Calculated properties

Compound & Symmetry & Case & Method & Volume [Å³ per atom] \\
\hline
Sn2BiNi4Sb & I4/mmm & - & r²SCAN+rVV10 & 18.0 \\
NbTi2CrN4 & Cm & parallel spins & DFT-PBEsol & 9.4 \\
Nb5Se4 & I4/m & - & HSE12s & 18.5 \\
Cu2ScHfSi2 & P2_1/m & (100) in-plane biaxial strain of +2.4% & PET-OMAD-S (machine-learned potential) & 15.5 \\